[HSE06-D3(BJ)//r2SCAN+rVV10] a-SiO2 (4.1 OH/nm²), reaction O-H* + Ru(EtCp)2 → O-Ru(EtCp)* + EtCpH (Ru(EtCp)2 = bis(ethylcyclopentadienyl)ruthenium) at a full inhibitor layer of CF3COOH (bound by CF3COOH + OH* → C2O2F3* + H2O; 3.4 per nm²), less one molecule per cell,, in-plane cell area 1.45 nm² (remark: not checked against measurements; an unconfirmed saddle; one patch of a glass that a learned potential made; the slab has a lower form): ETS relative to the separated reactants = 2.11 eV, reaction barrier from the adsorbed state = 2.90 eV
[optB88-vdW//r2SCAN+rVV10] W(110) (clean surface), reaction [C2H3O2]* + Hf(MeCp)2Me(OMe) → Me* + [C2H3O2]Hf(MeCp)2(OMe)* (Hf(MeCp)2Me(OMe) = methoxo(methyl)bis(methylcyclopentadienyl)hafnium) at a full inhibitor layer of acetic acid (bound by AcOH → C2H3O2* + ½ H2; 7.4 per nm²), in-plane cell area 1.48 nm² (remark: not checked against measurements; from a constrained structure, not a true saddle): ETS relative to the separated reactants = 6.13 eV
[optB88-vdW//r2SCAN+rVV10] amorphous Si3N4 with 4.3 NH2 and 4.3 NH per nm², carrying the product of N-H* + Ru(EtCp)2 → N-Ru(EtCp)* + EtCpH, reaction Ru(EtCp)* + H2 → RuH(EtCp)* + H* (with that H on an atom that held the fragment), in-plane cell area 1.16 nm² (remark: not checked against measurements; its edge-sharing tetrahedra may be unusually reactive; one patch of a glass that a learned potential made; the precursor's own reaction is doubtful; the reference surface relaxed to a lower form; the slab has a lower form): ETS relative to the separated reactants = 0.41 eV, E(adsorbed products) − E(separated reactants) = -0.35 eV
[optB88-vdW//r2SCAN+rVV10] Ru(0001) (clean surface), reaction Ru(EtCp)2 → C14H17Ru* + H* (by C-H scission; Ru(EtCp)2 = bis(ethylcyclopentadienyl)ruthenium) at a full inhibitor layer of methoxytrimethylsilane (bound by SiMe3(OMe) → SiC4H11O* + ½ H2; 2.5 per nm²), in-plane cell area 1.57 nm² (remark: not checked against measurements; an unconfirmed saddle): ETS relative to the separated reactants = 0.69 eV, reaction barrier from the adsorbed state = 1.55 eV, change in transition-state energy on inhibition, inhibited minus uninhibited, most favourable site on each surface = 2.37 eV